First-principles data

Compound  Space group  Functional  Net moment [μB per atom]
Ta2OsB2  Pmmn  DFT (PBEsol)  0.00
zincblende AlAs  F-43m  r2SCAN+rVV10  0.00
HfTe4  P4/nbm  r2SCAN+rVV10  0.00
alpha-SrSiO3  -  r2SCAN+rVV10  0.00